Compound & Symmetry & Method & Formation energy [eV/atom] \\
\hline
Co3 Fe8 O16 Zn1 & Cm & r²SCAN+U & -1.62 \\
Ir1 Ta4 & I4/m & DFT-r2SCAN & -0.34 \\